Formula & Symmetry & System & Method & Remark & Result \\
\hline
BaVNiP2 & I-4m2 & - & DFT-PBEsol & - & net spin moment 0.19 μB/atom \\
Li2YLuPt2Ge2 & P-4m2 & - & DFT-HSE06 & - & E$_{mix}$ (ref. LiLuPtGe and LiYPtGe, both F$\bar{4}$3m) 0.12 meV atom⁻¹ \\
Zr2V3Ir & P63/mmc & - & DFT-HSE06 & - & density of electronic states g(E) within roughly 0.4 eV on either side of the Fermi level 0.606 states/eV per atom \\
titanium zinc nitride (Ti$_3$Zn$_3$N) & #227 & P incorporated on the N sublattice, 1 in 4 & r²SCAN+D3(BJ) & - & density of electronic states g(E) within roughly 0.4 eV on either side of the Fermi level 0.663 states/eV per atom \\
Ag10Au2AlSn3 & Pmm2 & close pair & DFT-HSE06 & - & density of electronic states g(E) within roughly 0.4 eV on either side of the Fermi level 0.238 states/eV per atom \\
Sc$_4$Pd$_2$NiZn intermetallic & #166 & Cd incorporated on the Zn sublattice, 1 in 4 & DFT-r2SCAN & - & a 4.646 Å; lattice parameter c 22.70 Å; mean dopant-site bond length (CN = 14) 3.072 Å; volumetric strain based on volume per atom 1.084 % \\
V$_7$Zn intermetallic & #166 & neutral vanadium vacancy (next to 7 V and 1 Zn), 32-atom cell & r²SCAN+D3(BJ)-ATM & - & density of electronic states g(E) within roughly 0.4 eV on either side of the Fermi level 1.144 states/eV per atom \\
barium magnesium silicide (BaMg$_2$Si$_2$) & #139 & Li incorporated on the Mg sublattice, 1 in 10 & DFT-r2SCAN & - & energy of substitution -0.08 eV \\
Cu$_7$Zn$_2$Ga$_2$ intermetallic & #44 & (010) surface, 16.2 Å film & DFT-r2SCAN & - & surface energy 1.33 J m-2 \\
majindeite (Mo$_3$Mg$_2$O$_8$) & - & - & optB88-vdW & doubtful: it includes the strain energy of another functional's geometry & formation energy from the elements -2.50 eV per atom \\
HfIrAl$_2$ intermetallic & #63 & - & DFT-r2SCAN & - & a 4.128 Å; unit-cell parameter b 9.598 Å; lattice parameter c 6.770 Å; density ρ 10.52 g/cm3; mean distance to the closest neighbouring atom 2.556 Å; shortest interatomic contact 2.499 Å \\
monoclinic BaCO$_3$ & - & neutral C vacancy, 40-atom cell & PBE0 & - & calculated width of the largest electronic gap close to E$_F$ 5.488 eV; calculated ε(lowest unoccupied) − ε(highest occupied) 5.488 eV \\
nickel silver tin antimonide (Ni$_3$AgSn$_2$Sb) & #8 & (010) surface, 4.1 Å film & DFT-r2SCAN & - & density of electronic states g(E) within roughly 0.2 eV on either side of the Fermi level 0.685 states/eV per atom \\
Au4In2Sb & P21/m & neutral In interstitial, 28-atom cell & DFT (LDA) & - & density of electronic states g(E) within roughly 0.4 eV on either side of the Fermi level 0.378 states/eV per atom \\
ordered Cd$_{0.8}$Hg$_{0.2}$S$_{0.8}$Te$_{0.2}$ & #44 & (100) surface, 6.4 Å film & DFT-HSE06 & - & IP 5.58 eV \\
Co$_2$PtNi$_2$ intermetallic & #139 & (110) surface, 3.6 Å film & PBEsol+DMFT & - & maximum long-time d-shell magnetic moment in the paramagnetic phase 1.603 μB; highest instantaneous on-site magnetic moment of the d electrons 1.875 μB; quasiparticle mass renormalization 5.065 \\
titanium arsenide (TiAs) & #198 & (001) surface, 12.5 Å film & MACE-MPA-0 (machine-learned potential) & - & surface energy 1.11 J m-2 \\
tantalum tungsten molybdenum silicide (TaW$_2$Mo$_2$Si$_{10}$) & #139 & Sn incorporated on the Si sublattice (next to 5 Si, 1 Ta and 4 W), 10% Sn & optB88-vdW & - & density of electronic states g(E) within roughly 0.4 eV on either side of the Fermi level 0.226 states/eV per atom \\
NiAgCu$_4$ intermetallic & #164 & - & vdW-DF-C09 & - & net spin moment 0.03 μB/atom \\
Hf$_4$ON$_4$ & #87 & - & DFT-r2SCAN & - & formation energy from the elements -2.26 eV per atom \\
manganese iron boride (MnFe$_3$B$_4$) & #25 & Zn incorporated on the Fe sublattice (site 3 of 3), 1 in 12 & DFT-PBEsol & - & density of electronic states g(E) within roughly 0.4 eV on either side of the Fermi level 0.732 states/eV per atom; spin polarization P close to the Fermi level -34.56 %; total spin moment m$_s$ of the cell 17.27 μB; largest atomic spin magnetic moment 1.354 μB \\
ordered Mg$_{0.4}$Zn$_{0.6}$S$_{0.8}$Se$_{0.2}$ & #119 & (100) surface, 5.8 Å film & r²SCAN+D3(BJ) & doubtful: it includes the strain energy of another functional's geometry & surface energy 0.72 J m-2 \\
D022 NbAl3 & I4/mmm & Be substituting for Al (site 1 of 2), 6.67% Be & AM05 & - & density of electronic states g(E) within roughly 0.4 eV on either side of the Fermi level 0.241 states/eV per atom \\
Sr$_2$N$_2$F & #15 & (010) surface, 8.4 Å film & SG4 & - & WF 1.93 eV \\